DFT results

LAK on r2SCAN geometries predicts that a Zn atom (bonded to 4 O; 3.32 Å from the defect) at an O vacancy (charge 0; the missing O was bonded to 3 In and 1 Zn; nearest metals Zn at 1.8 Å, In at 2.1 Å, In at 2.6 Å, In at 2.7 Å and Ga at 3.1 Å) in In-Ga-Zn oxide (amorphous, 4:2:3 metal atomic ratio) (remark: such values missed their lab check; a learned potential made the glass) has a nuclear quadrupole coupling constant C_Q of ⁶⁷Zn of -15.3 MHz. DFT (r2SCAN) predicts that a pair made of Si-site Hf and Si-site B (Hf_{Si}–B_{Si}) in beta-silicon nitride (P63/m, hexagonal) (charge -1, C1 but nearly Cs symmetry, local vibrational mode: the 2nd highest of 3, in a phonon gap) has a mode kinetic energy fraction on the defect B of 0.21, a fraction of the mode's kinetic energy on an N atom 1.58 Å from the defect's B (larger fraction of 2 such atoms) of 0.12, a modal KE fraction (N neighbour, 1.51 Å from defect B) of 0.09, a squared amplitude of the normalized mass-weighted eigenvector on a nearby N atom (larger value of 2 such atoms) of 0.09, a modal KE fraction (nearby N, lower value of 2) of 0.09 and a fraction of the mode's kinetic energy on an N atom 1.58 Å from the defect's B (smaller fraction of 2 such atoms) of 0.04. PBE0-D3(BJ) predicts that gaseous AuMe3(vtms) (vtms: vinyltrimethylsilane) has a r_min(Au–C), centre to ligand of 2.047 Å, a r_max(Au–C), central atom to ligand of 2.331 Å, an IAO charge on the central Au of 1.01 e and a Q_Bader of the central Au of 0.42 e. BEEF-vdW on rescaled rev-vdW-DF2 geometries gives substitutional Pt at a top-layer Al site of the Al-terminated Al3Ti(110) surface (remark: the same calculation in rev-vdW-DF2 missed its lab check on pure metals) an E_sub (Pt replacing Al, solid Pt and Al as references) of -0.85 eV and a segregation energy E_seg with respect to the same type of site at a depth of 5.4 Å (negative if this site is favoured) of -0.14 eV. LAK on r2SCAN geometries gives an O atom (bonded to 1 In and 2 Zn; to 2 In and 2 Zn without the defect; 2.78 Å from the defect) at an O vacancy (charge +2; the missing O was bonded to 3 In and 2 Zn; nearest metals Zn at 2.2 Å, In at 2.4 Å, In at 2.4 Å, Zn at 2.4 Å and In at 2.6 Å) in indium zinc oxide (amorphous, 1 In per 2 Zn) (remark: such values missed their lab check; a learned potential made the glass) a nuclear quadrupole coupling constant C_Q of ¹⁷O of -2.39 MHz. DFT (PBEsol) predicts that a two-dimensional CuInP2S6 monolayer of the CuInP2S6 type (under -2% biaxial strain, relaxed from a polar initial structure, polarization up) (remark: not checked against measurements) has an absolute VBM position (referenced to the vacuum above) of -5.661 eV and a conduction-band minimum (CBM) measured from the upper-surface vacuum level of -3.851 eV. ωB97M-V/C-PCM//B3LYP-D4 with no outer waters gives the aqueous equilibrium [Zr(OH)4(H2O)2] + C6H8O7 ⇌ [Zr(C6H5O7)(OH)(H2O)4] + H2O (ligand, in any protonation state: citrate) (remark: not checked against measurements, and ωB97M-V/SMD's mean absolute error on binding constants is 8.1 log units) a common logarithm of the reaction equilibrium constant at 25 °C of 10.6. scalar-relativistic PBE0 gives a single gas-phase pair of neutral He and Br atoms (lowest-lying state found, central collision (b = 0), energy in the centre-of-mass frame) (remark: not checked against measurements) a minimum interatomic separation R_min in a collision at 1000 eV of 0.237 Å and a minimum interatomic separation R_min in a collision at 3000 eV of 0.1356 Å. r2SCAN ΔSCF on r2SCAN+rVV10 geometries gives a C atom (bonded to H and 2 C; one of 5 alike) of intact adsorbed aniline on aminated (001)-oriented monoclinic HfO2 with surface densities of 3.8 nm⁻² for bridging NH2 and 3.8 nm⁻² for bridging OH (surface coverage 0.95 nm⁻²) (remark: its lab check passed, but had no case like this; the surface is metastable, as it has a lower form) a C 1s binding energy (referenced to the vacuum level of the adsorbate-free surface, calibrated to one measured line) of 289.44 eV. r2SCAN-D4//ωB97X-D3(BJ) predicts that the gas-phase ion-pair dissociation e⁻ + CFClI2 → CClI2⁺ + F⁻ + e⁻ (remark: not checked against measurements) has a thermodynamic threshold energy at 0 K of 8.51 eV. harmonic transition-state theory on RPBE//rev-vdW-DF2 gives the decomposition of adsorbed Al(N(CH3)2)Br2 to adsorbed AlBr2 and N(CH3)2 on aluminum-terminated Al3Ta(110) a log10 of the forward rate constant in s⁻¹ at 200 °C of 2.8, a log10 of the forward rate constant in s⁻¹ at 300 °C of 4.7, a log10 of the forward rate constant in s⁻¹ at 400 °C of 6.0, a log10 of the site-normalized backward rate constant in s⁻¹ at unit coverages, 300 °C of 7.6 and a log10 of the fraction of gas-phase collisions with the surface that lead to reaction at 300 °C of -0.9. transition-state theory on r2SCAN+rVV10 predicts that the reaction O-H* + SiH(NMe2)3 → O-Si(NMe2)3* + H2 (SiH(NMe2)3 = tris(dimethylamino)silane) on methylated a-SiO2 (SiOCH model) with 2.8 Si-CH3 and 1.4 OH per nm² (surface cell area 1.45 nm², p = 10 Pa) (remark: this method missed its lab check on sticking probabilities; one patch of a glass that a learned potential made; the slab may have a lower form; with estimated vibrations) has a common logarithm of the net per-site reaction rate in s⁻¹ at 150 °C, competition from other reactions ignored of -14.3, a common logarithm of the net per-site reaction rate in s⁻¹ at 250 °C, competition from other reactions ignored of -12.2, a common logarithm of the net per-site reaction rate in s⁻¹ at 350 °C, competition from other reactions ignored of -10.7 and a common logarithm of the net per-site reaction rate in s⁻¹ at 450 °C, competition from other reactions ignored of -9.7. HSE06-D3(BJ)//r2SCAN+rVV10 gives the reaction Zr(acac)4* + 4 H* (on O) → Zr vacancy holding 4 H + Zr(acac)4(g) at a top Zr atom (originally bonded to 6 O) on m-ZrO2(-111), clean surface (periodic surface cell, 1.33 nm² in area) (remark: not checked against measurements; a state may be metastable; crowded by its periodic images) an energy to desorb the etch product of 4.36 eV. DFT (PBEsol) gives Li-Ga codoped zincblende ZnO with 8.33% and 8.33% of the cations replaced, respectively (fully relaxed, single Zn40Li4Ga4O48 SQS) (remark: not checked against measurements) a lattice constant a of 4.530 Å. ωB97X-D3(BJ) predicts that gaseous CrO2Br⁺ (singlet, cation of: bromodioxochromium) (remark: a ground state's spin is unsure) has a vibrational wavenumber in the harmonic approximation (mode 1 out of 6, lowest first) of 206 cm^-1, a vibrational wavenumber in the harmonic approximation (mode 2 out of 6, lowest first) of 224 cm^-1, a vibrational wavenumber in the harmonic approximation (mode 3 out of 6, lowest first) of 372 cm^-1, a vibrational wavenumber in the harmonic approximation (mode 4 out of 6, lowest first) of 498 cm^-1, a vibrational wavenumber in the harmonic approximation (mode 5 out of 6, lowest first) of 1166 cm^-1 and a vibrational wavenumber in the harmonic approximation (mode 6 out of 6, lowest first) of 1194 cm^-1. rev-vdW-DF2 gives CN adsorbed on Pt(111) a smallest bond length between C of the adsorbate and Pt of the surface of 2.05 Å, a smallest bond length between N of the adsorbate and Pt of the surface of 2.27 Å and a d_C–N of the adsorbed species of 1.22 Å. LAK on r2SCAN geometries predicts that an O atom (bonded to 2 In and 2 Zn; 3.85 Å from the defect) at interstitial H (charge -1; as a hydroxyl; nearest metals Ga at 2.3 Å, In at 2.4 Å, In at 2.6 Å, Zn at 2.7 Å and In at 2.7 Å) in In-Ga-Zn oxide (amorphous, 4:1:1 metal atomic ratio) (remark: such values missed their lab check; a learned potential made the glass; metals trap two of the electrons, and in HSE06 such forms are almost never as stable as charge +1) has a nuclear quadrupole coupling constant C_Q of ¹⁷O of 1.73 MHz. r2SCAN on r2SCAN+rVV10 geometries predicts that the reaction Si-C + HF → Si-F + H-C of one molecule with one Si-C bond in hydrogenated amorphous silicon carbonitride (SiCN:H) with 21% H (modelled as Si46N32C26H28) (mean over 3 typical bonds) (remark: the same calculation in r2SCAN+rVV10 missed its lab check on reaction energies; the glass is a bond-switching model; this glass's gap and easiest reactions may be those of defects; many such bonds gave no path) has an energy of reaction from the separated gas molecule and glass, negative when energetically favored of 0.22 eV. HSE06-D3//r2SCAN+rVV10 gives the NH3/wurtzite ZnO(10-10) adsorption system, fluorinated surface with 11.9 fluorine atoms/nm² (associative (non-dissociative) adsorption at 0.75 nm⁻²) (remark: not checked against measurements; the surface is metastable, as it has a lower form; a bond of the surface opens) a binding energy to the surface (negative if bound) of -1.30 eV. binary-encounter-Bethe (BEB) theory on Hartree-Fock orbitals with an ωB97M-V threshold gives gaseous GeCl(NH2)3 (name: triaminochlorogermane) (remark: not checked against measurements) a total ionization cross section at an incident electron energy of 100 eV of 13.0 Å², a total ionization cross section at an incident electron energy of 200 eV of 10.4 Å², a total ionization cross section at an incident electron energy of 500 eV of 6.09 Å² and a total ionization cross section at an incident electron energy of 1000 eV of 3.69 Å². rev-vdW-DF2 gives subsurface F interstitial in Al(111) (F areal density 2.0 nm⁻², energetically preferred site between 2.15 and 4.3 Å deep) a vertical position of F above the clean surface's outermost atoms of -2.97 Å, a distance from the fluorine atom to its nearest aluminum neighbor of 2.04 Å and a net Bader charge of F of -1.13 e. PBEsol on r2SCAN geometries predicts that Ta-site Li (Li_{Ta}) in ditantalum nitride (P-31m, trigonal) (Δμ_i ≤ 0 and vacancy E_f ≥ 0 as the only bounds on the rich limits, no limits from other compounds) (remark: not checked against measurements) has a solution energy of Li under Ta-rich conditions, relative to bulk Li of 1.04 eV and a solution energy of Li under N-rich conditions, relative to bulk Li of -0.55 eV. harmonic transition-state theory on r2SCAN+rVV10//rev-vdW-DF2 predicts that the reaction SiH4* → SiH3* + H* on Ru(0001) precovered with 11.8 Si per nm² (1.02 nm² cell) (remark: the same calculation in rev-vdW-DF2 missed its lab check on clean surfaces' barriers; the surface itself rearranges; the layer rearranges into a lower form than its reference; the layer has a lower arrangement that the search missed) has a log10 of the site-normalized backward rate constant in s⁻¹ at unit coverages, 300 °C of -3.6. PBE0-D3(BJ)/SMD//B3LYP-D4 gives the aqueous cleavage of the Hf-O bond of Hf(OH)3-OZr(OH)3 (a cluster model of doped or mixed HfO2) by HCl (extra explicit H2O: 3, etchant: 1 mol/L, preassociated, pathway: metal binds incoming ligand first) (remark: this method missed its lab check; includes the metal's uptake of water; the metal may hold too few waters; forms with a further bridge, which can be much lower, were left out) a Gibbs energy change ΔG for forming the prereaction complex from the separated reactants at 25 °C of -86.3 kJ mol⁻¹, a free energy of the Hf–Cl bond-forming transition state TS1 relative to the isolated reactants at 25 °C of -61.1 kJ mol⁻¹, a Gibbs free energy change from the separated reactants to the bond-intact intermediate bearing a new non-water ligand on the metal center at 25 °C of -102.6 kJ mol⁻¹, a ΔG of TS2 vs. separated reactants (Hf–O cleavage, 25 °C) of -39.9 kJ mol⁻¹ and a Gibbs energy ΔG of the post-reactive complex relative to the reactants at infinite separation (25 °C) of -77.9 kJ mol⁻¹.